First-principles data

When MoPtCu (P-6m2) is calculated with HSE06 hybrid DFT, the θD from the mean sound velocity is 380.3 K. We ran HSE06+D3(BJ) on Sn3VS7Te (P3m1, No. 156) (remark: doubtful: it includes the strain energy of another functional's geometry) and found that its E_form is -0.6 eV/atom.